DFT results

## H-passivated Si(110) (one H per top-layer Si) after substitution of F for H at 7.2 nm⁻², recoil ejection of F from the surface, F atom 0.03 Å below the topmost atom, with 1 F-Si bond to the surface, recoil along the outward surface normal, 1.25 nm² cell, 0 K
r2SCAN results
fluorine–silicon bond length to the surface before the kick: 1.61 Å
initial Bader charge of the F recoil atom: -0.84 e